Task: estimate the r2SCAN+rVV10 result for ZnCl$_2$ adsorbate on a hydroxylated In$_2$O$_3$(111) surface (bixbyite structure) with a bridging OH coverage of 3.4 per nm² (molecular adsorption, coverage 0.56 nm⁻²) (remark: not checked against measurements; a bond of the surface opens).
Answer: adsorption energy (negative if bound) -2.48 eV